Crystal, Space group, Method, Theoretical Eg [eV]
Ag3Al5S9, Cc, HSE06, 2.93